First-principles data

Compound  System  Functional  Electron work function (EWF) with adsorbate [eV]
bare Mo(110)  intact adsorbed benzene, coverage 0.89 per nm²  r2SCAN on r2SCAN+rVV10 geometries  3.93